r²SCAN gives ScLa7 (space group Fm-3m, #225) a mean Bader basin volume (La) of 35.7 Å³ and a mean Bader basin volume (Sc) of 32.0 Å³.
r²SCAN predicts that Ti2O(PO4)2·2H2O (space group P-1) has a hole mass (at 15° from [1−11]) of 2.1 m_e, a hole mass (at 27° from [11−1]) of 3.6 m_e and a hole mass (at 10° from [011]) of 9.8 m_e.
r²SCAN predicts that In4AuCa5 (space group P4/mmm, #123) has a nearest neighbours (Ca–Au) of 3.17 Å and a nearest neighbours (Ca–In) of 3.30 Å.
r²SCAN predicts that SrCaZn2 (space group Amm2) has a states at the Fermi level of 0.77 per eV per atom.
r²SCAN gives Ru4Ta3Ti (space group Pmmm, #47) a states at the Fermi level of 0.86 per eV per atom.
r²SCAN gives Gd2MgO2Se2 (space group P42/nmc) a computed least direct gap of 3.06 eV.
r2SCAN+U+rVV10 predicts that C2H7Cl2MnNO2 (space group C2/c, #15) has a shear modulus of 9.1 GPa, a Young's modulus of 24.3 GPa, a Poisson ratio of 0.34, a density of 2.02 g/cm³, a hydrostatic bulk modulus of 23.5 GPa and a universal anisotropy index of 3.2.
r²SCAN predicts that PtPd3As2 (space group Cmc21, #36) has a nearest neighbours (Pd–As) of 2.45 Å and a nearest neighbours (Pt–As) of 2.47 Å.
r2SCAN+rVV10 shifted to the HSE06 gap predicts that C12H26Cl2N2O4Pd (space group P-1) has an onset of direct absorption at 1 per μm of 4.65 eV, a computed onset above band gap of 0.66 eV, an onset of direct absorption at 10 per μm of 5.56 eV, a direct absorption at 589 nm of 0.00 per μm and an efficiency of an ideal solar cell 0.5 μm thick by direct absorption of 0.0 %.
r²SCAN gives Sc4IrGa12 (space group Im-3m) a mean Bader basin volume (Sc) of 11.8 Å³, a mean Bader basin volume (Ir) of 23.1 Å³ and a mean Bader basin volume (Ga) of 18.2 Å³.
r²SCAN gives Zn3CuRb2F12 (space group P21/m, #11) a magnetisation of 0.053 T and a spin polarisation at Fermi level of 58 %.
r²SCAN gives Mn2Cs3H9 (space group P63/mmc, #194) a bulk over shear modulus of 1.91, a longitudinal sound speed of 2.62 km/s, a transverse sound speed of 1.45 km/s, a mean sound speed of 1.62 km/s, a Debye temperature of 178 K and a minimum lattice thermal conductivity of 0.42 W/(m K).